Within DFT-PBEsol, a single Zn adatom on bare RuAl(110) (unreacted with the surface) (remark: the same calculation in r2SCAN+rVV10 missed its lab check) is found to have an atomic binding energy to the surface, referenced to the atom in vacuum (positive if bound) of 1.94 eV.
Within HSE06+D3(BJ)//r²SCAN+rVV10, a single Ni adatom on bare Ge(100), with buckled dimers (p(2×2)) (including any reaction with the surface) (remark: the same calculation in r2SCAN+rVV10 missed its lab check; an atom lies within the surface; it reacts with the surface, and a lower structure may well be missing) is found to have an atomic binding energy to the surface, referenced to the atom in vacuum (positive if bound) of 3.73 eV.
a single Nb adatom on clean GaAs(110) (before reaction with the surface) was studied in DFT-PBEsol (remark: the same calculation in r2SCAN+rVV10 missed its lab check; the program warned about an electronic state), where its atomic binding energy to the surface, referenced to the atom in vacuum (positive if bound) equals 5.17 eV.
Within rev-vdW-DF2, a lone Re adatom on bare wurtzite ZnO(10-10) (before reaction with the surface) (remark: the same calculation in r2SCAN+rVV10 missed its lab check; rests on an intact structure that is metastable against reacting with the surface) is found to have an atomic binding energy to the surface, referenced to the atom in vacuum (positive if bound) of 1.89 eV.
Within rev-vdW-DF2, a single Nb adatom on bare Si(100), with buckled dimers (p(2×2)) (unreacted with the surface) (remark: the same calculation in r2SCAN+rVV10 missed its lab check; the intact adatom is only metastable; the program warned about an electronic state) is found to have an atomic binding energy to the surface, referenced to the atom in vacuum (positive if bound) of 6.17 eV.
one Ta atom adsorbed on (2×1)-O/W(110) with 1/2 ML O at 3-fold hollow sites (allowing chemical reaction with the surface) was studied in RPBE (remark: the same calculation in r2SCAN+rVV10 missed its lab check; it reacts with the surface, and a lower structure may well be missing), where its atomic binding energy to the surface, referenced to the atom in vacuum (positive if bound) equals 6.41 eV.
a single Mg adatom on Ru(0001), with a quarter layer of O in hcp hollows (2×2) (before reaction with the surface) was studied in RPBE (remark: the same calculation in r2SCAN+rVV10 missed its lab check), where its atomic binding energy to the surface, referenced to the atom in vacuum (positive if bound) equals 1.73 eV.